Compound & Space group & Case & Functional & Remark & Result \\
\hline
LaZn2PN4 & I-42m & electrons & HSE06 + SOC & - & maximum power factor divided by relaxation time at 300 K with a Seebeck coefficient magnitude of at least 100 μV/K 2.3 ×10¹⁰ W/(m K² s); maximum power factor divided by relaxation time at 600 K with a Seebeck coefficient magnitude of at least 100 μV/K 6.6 ×10¹⁰ W/(m K² s); maximum power factor divided by relaxation time at 900 K with a Seebeck coefficient magnitude of at least 100 μV/K 18 ×10¹⁰ W/(m K² s) \\
Ni3(PO4)2·8H2O & C2/m & at 300 K & r2SCAN+U+rVV10 & - & median speed of the phonons responsible for heat conduction along the hardest heat-flow direction 1.8 km s⁻¹; τ$_{median}$ of heat carriers along the axis of smallest κ 13 ps \\
scheelite-type NaTcO$_{4}$ & - & holes & HSE06 + SOC & - & maximum PF/τ at 300 K 18 ×10¹⁰ W/(m K² s); maximum PF/τ at 600 K 29 ×10¹⁰ W/(m K² s); maximum PF/τ at 900 K 33 ×10¹⁰ W/(m K² s) \\
1T-PtSe2 & P-3m1 & holes & r2SCAN + SOC & The undoped crystal's own electrons and holes change the coefficient by 10 μV/K or more up to 10²⁰ per cm³ at 300 K, up to 10²⁰ at 600 K and up to 10²¹ at 900 K, and the second set's often at heavier doping and lower temperature too. Those values, of which some even have their sign reversed, hang on the overlap, and on giving electrons and holes the same relaxation time. r2SCAN can close a real gap. HSE06 gives these bands no gap & thermopower at 600 K for a doping level of 1e+18 cm⁻³ -83 uV/K; thermopower at 600 K for a doping level of 1e+19 cm⁻³ -79 uV/K; thermopower at 600 K for a doping level of 1e+20 cm⁻³ -39 uV/K; thermopower at 600 K for a doping level of 1e+21 cm⁻³ 59 uV/K \\
rippite (KNbSi$_{2}$O$_{7}$) & - & - & DFT-r2SCAN & - & P$_{s}$ 21.9 μC/cm²; barrier height for polarisation switching, upper bound 10.8 meV per atom; upper bound to the double-well depth of the polar distortion 10.8 meV per atom; upper bound on the theoretical polarization switching field 8.8 MV/cm; total-energy difference E(nonpolar reference) − E(polar) 10.8 meV per atom \\
AgInCr$_{4}$Se$_{8}$ & F$\bar{4}$3m & at 600 K & DFT-r2SCAN & - & frequency ω at which the normalized cumulative κ$_{L}$ of 100 nm grains reaches 50% 45 cm-1; frequency ω at which the normalized cumulative κ$_{L}$ of 100 nm grains reaches 90% 111 cm-1 \\
Tb$_{2}$Cu(SO$_{4}$)$_{2}$(TeO$_{3}$)$_{2}$ & P$\bar{1}$ & - & DFT-r2SCAN & - & formation enthalpy -1.99 eV/atom \\
ZnNi$_{3}$O$_{7}$ & R$\bar{3}$ & - & r2SCAN+U & - & F$_{vib}$ including zero-point energy at 50 K 83 meV per atom; F$_{vib}$ including zero-point energy at 100 K 82 meV per atom; F$_{vib}$ including zero-point energy at 200 K 77 meV per atom; F$_{vib}$ including zero-point energy at 298 K 66 meV per atom; F$_{vib}$ including zero-point energy at 600 K -1 meV per atom; F$_{vib}$ including zero-point energy at 1000 K -143 meV per atom \\